{"formula": "zabuyelite (lithium carbonate)", "sg": "C2/c", "xc": "the Bethe-Salpeter equation (on r2SCAN's bands)", "binding energy of the lowest singlet exciton by the Bethe-Salpeter equation [eV]": 3.877, "height of the lowest singlet exciton above the lowest triplet [meV]": 299.0}
{"formula": "α-sodium metaaluminate", "xc": "r2SCAN+rVV10", "density [g/cm³]": 3.65, "energy above competing phases [meV/atom]": 5, "cohesive energy [eV/atom]": 5.48, "measured": "density = 3.61 g/cm³ (α-NaFeO2 type, high-pressure form, synthesised at 110 kbar and 900 C)"}